Calculated properties

Zn2LaBiO6 (R-3) was studied in N12, where its m_e* equals 0.52 m₀.
Within GGA-PBEsol, tetragonal Sn4Ti2SrBaO12 (I4mm) (biaxially strained by +2% in the (001) plane, cell otherwise fixed) is found to have a calculated E_g of 1.28 eV.
rhombohedral Ni2Pd3CoFe2 (R3m) was studied in MACE-MPA-0 (machine-learned potential) (remark: without LO-TO splitting), where its highest phonon wavenumber at q = 0 (without LO–TO splitting) equals 269 cm-1.
Within r²SCAN, rhombohedral VAg3Sc3Se8 (R-3m) is found to have a total magnetic moment per atom of 0.09 μB per atom.
Within GGA-PBEsol, orthorhombic Pb2PdNiO8 (Imm2) (lattice parameters set to NiPdSn2O8 values) is found to have a calculated E_g of 0.00 eV.
Within LDA, orthorhombic CuAgIrCo (Pmm2) is found to have a volume of 12.9 Å3/atom.
Within r²SCAN, trigonal BeCd7S6Se2 (P3m1) (-1% (11-20) biaxial strain) is found to have a volume of 24.7 Å3/atom.
Within GGA-PBEsol, trigonal Ru2SrS6 (P-31m) is found to have a bulk elastic modulus of 100 GPa.